When β-USi₂ ((101̄0) plane strained biaxially by +3%, remaining dimensions unchanged) is calculated with HSE06, the electronic density of states near the Fermi level (within about 0.2 eV) is 0.499 states/eV per atom, the spin polarization near the Fermi level is 21.25 %, the maximum local spin moment is 1.993 μB, the E(ε) − E(0) is -42.05 meV per atom and the mean in-plane stress σ∥ (positive = tensile) is 6.160 GPa.
When Ba₄PtSI₂ (space group P2/m) is calculated with r2SCAN, the electronic density of states near the Fermi level (within about 0.2 eV) is 0.655 states/eV per atom.
We ran r2SCAN on TiNbMoAl2 (space group P-1) (+1% uniaxial strain along [001]) and found that its electronic density of states near the Fermi level (within about 0.2 eV) is 0.720 states/eV per atom, its E(ε) − E(0) is 0.756 meV per atom and its uniaxial stress (+ tensile, − compressive) is 1.431 GPa.
When RuCu₄Al₂ (space group I4mm) is calculated with BEEF-vdW, the electronic density of states near the Fermi level (within about 0.2 eV) is 0.794 states/eV per atom.
We ran MS2 on In₂GaP₂As (space group Immm) and found that its electronic density of states near the Fermi level (within about 0.2 eV) is 0.511 states/eV per atom.
We ran PBEsol on MnPd (space group P4/mmm) (at 6 GPa) (remark: not the ground state; doubtful: the average over energy may be far from the value at the Fermi level itself, and can even change the other way) and found that its electronic density of states near the Fermi level (within about 0.2 eV) is 0.535 states/eV per atom.
We ran PBEsol on Fe₂PtPd₃Ni₂ (space group Pmmm) and found that its electronic density of states near the Fermi level (within about 0.2 eV) is 0.887 states/eV per atom, its spin polarization near the Fermi level is -63.37 % and its maximum local spin moment is 3.118 μB.
We ran LDA on ordered Ta₂.₅Nb₀.₅Si₂ (space group P4/m) and found that its electronic density of states near the Fermi level (within about 0.2 eV) is 0.607 states/eV per atom.
When Hf₃RhNi₂Al₃ (space group P6̄2m) is calculated with HSE06, the electronic density of states near the Fermi level (within about 0.2 eV) is 0.399 states/eV per atom.
We ran LDA on Y2Sn (space group P4/nmm) (remark: doubtful: the average over energy may be far from the value at the Fermi level itself, and can even change the other way) and found that its electronic density of states near the Fermi level (within about 0.2 eV) is 0.796 states/eV per atom.
When AlAgF₆ (space group R3̄) (-1% axial strain in the [0001] direction) is calculated with PBEsol (remark: doubtful: the average over energy may be far from the value at the Fermi level itself, and can even change the other way), the electronic density of states near the Fermi level (within about 0.2 eV) is 1.320 states/eV per atom.
We ran r2SCAN on FePtNi₃ (space group Cmcm) and found that its electronic density of states near the Fermi level (within about 0.2 eV) is 0.667 states/eV per atom, its spin polarization near the Fermi level is -64.01 % and its maximum local spin moment is 3.156 μB.